Computed values

V₂AuAl (I4/mmm) by r2SCAN meta-GGA -> modulus of elasticity in shear 55.1 GPa, Young's modulus of elasticity 146 GPa, Poisson ratio (ν) 0.33, density ρ 9.10 g cm⁻³, bulk modulus under hydrostatic loading 142 GPa, universal elastic anisotropy index 13